Simulation summary

monoclinic CrMnO3 in Cc
functional: DFT-r2SCAN
energy of formation: -2.23 eV/atom

rhombohedral OsW4C3 in R-3m
functional: DFT-r2SCAN
energy of formation: -0.05 eV/atom

CaBeSi in P63/mmc
functional: r2SCAN+rVV10
energy of formation: -0.41 eV/atom

tetragonal AgPt2Sm2 in P4/mbm
functional: DFT-r2SCAN
energy of formation: -1.02 eV/atom

rhombohedral IrCsF6 in R-3
functional: DFT-r2SCAN
energy of formation: -2.16 eV/atom

orthorhombic GdCs5TeSe3 in Pmn21
functional: DFT-PBE
energy of formation: -1.28 eV/atom

BaNiSb in P-6m2
functional: r2SCAN+rVV10
energy of formation: -0.70 eV/atom

orthorhombic Cd7Cs2Te8 in C222
functional: r2SCAN+rVV10
energy of formation: -0.61 eV/atom

cubic InMnCl3 in Pm-3m
functional: r2SCAN+U
energy of formation: -1.35 eV/atom

rutile MnF2 in P42/mnm
functional: DFT-PBE
energy of formation: -2.33 eV/atom
lab value: formation enthalpy -190 kcal/mol, or -2.75 eV/atom (298 K)

NiMnTc2O6 in R3
functional: r2SCAN+U
energy of formation: -1.70 eV/atom

hexagonal Ca5Sb3 in P63/mcm
functional: DFT-PBE
energy of formation: -1.00 eV/atom

orthorhombic Bi2PbIr3Zr3 in Imm2
functional: DFT-r2SCAN
energy of formation: -0.70 eV/atom

RuIr2B2 in R3m
functional: DFT-r2SCAN
energy of formation: -0.23 eV/atom

orthorhombic Pb6Rh3Ba in Cmcm
functional: DFT-r2SCAN
energy of formation: -0.33 eV/atom

tetragonal CuBr in P42/mnm, spin-paired calculation
functional: DFT-r2SCAN
energy of formation: -0.32 eV/atom
lab value: CuBr (F-43m): formation enthalpy -104.6 kJ/mol, or -0.5421 eV/atom (298 K)